First-principles data

* Pb2ZrNbO6 [P4/mmm, no. 123]: LDA (remark: doubtful: it includes the strain energy of another functional's geometry) formation enthalpy -2.50 eV per atom
* WNbS3Se [P3m1]: LDA+SOC (remark: doubtful: it includes the strain energy of another functional's geometry) formation enthalpy -1.00 eV per atom
* Li2TaNbO6 [Amm2]: PBE formation enthalpy -2.55 eV per atom
* rutile MoO2 [P42/mnm]: PBE formation enthalpy -1.78 eV per atom [experimental value: formation enthalpy = -130 kcal/mol (tetragonal, TiO2 type, 298 K)]